Simulation summary

* gallium mononitride, S_N–Fe_Ga, charge 0, spin 2, about Cs symmetry, nucleus: Ga with 4 N at 1.91 to 1.97 Å, 3.23 Å from the atom with the most spin, mean of 2 alike: r2SCAN on HSE06 geometries quadrupole coupling eQVzz/h of ⁶⁹Ga -9.90 MHz, net spin on the atom (in its Voronoi cell) 0.009 electrons
* monoclinic gallium sesquioxide, Si_Ga–Mg_Ga, charge +1, spin 1/2, on the Ga site with 4 O at a mean 1.84 Å and the Ga site with 6 O at a mean 2.00 Å, about C1 symmetry, nucleus: Ga with 4 O at 1.83 to 1.87 Å, 4.36 Å from the atom with the most spin: DD-PBE0 on HSE06 geometries (remark: the sign means little, as η is near 1) quadrupole coupling eQVzz/h of ⁶⁹Ga 17.1 MHz